## LaPd2Be2C [I4/mmm]
DFT-r2SCAN results
magnetic moment per atom: 0.00 μ_B/atom

## Sr2In [I4/mmm]
r²SCAN, for the best-conducting or the mean polarisation results
energy of the lowest-lying plasmon mode for the most conducting or the mean polarization: 9.32 eV

## Rb2Pt [#194]
DFT-HSE06 results
theoretical E_gap: 2.18 eV

## CrB-type HfAl [#63]
DFT-r2SCAN results
theoretical E_gap: 0.00 eV